Calculated properties

SevenNet-0 (machine-learned potential) gives neutral antisite Te on the Se sublattice (TeSe) (site 3 of 6) in NbW3Se6Te2 (space group Pm) (relative to the pure elements, supercell of 24 atoms) (remark: doubtful: it includes the strain energy of another functional's geometry) a formation enthalpy of 0.67 eV.
PBEsol gives the CoPt2Cu(100) surface (space group I4/mmm) (thickness t = 7.6 Å) a magnetic moment per atom of 0.65 μ_B/atom.
optPBE-vdW predicts that substitutional I on the Cl site (ICl) in Ac2NOCl (space group P3m1) (substitution level 1/9) has a substitutional energy of 1.39 eV.
MACE-MPA-0 (machine-learned potential) predicts that CuAsO2 (space group C2) has a bulk elastic modulus of 59 GPa.
SevenNet-l3i5 (machine-learned potential) predicts that the (001) surface of SrSnF6 (space group Fm-3m) (4.4 Å film) has a surface energy of 0.37 J m⁻².
BLYP gives Sc3NiAu2 (space group P-3m1) (remark: doubtful: it includes the strain energy of another functional's geometry) a formation enthalpy of -0.73 eV per atom.
PET-OMat-S (machine-learned potential) gives Zr3Ta3Ir2 (space group R32) a v_t (polycrystal) of 2.126 km s⁻¹ and a Debye temperature from elastic constants of 268.7 K.
r2SCAN predicts that V2WSi3Ge3 (space group C2) has a density of 7.909 g/cm3, a mean NN distance of 2.527 Å, a unit-cell edge length a of 4.695 Å, a cell length b of 8.113 Å, a lattice parameter c of 6.481 Å and a conventional unit cell angle β of 90.17 °.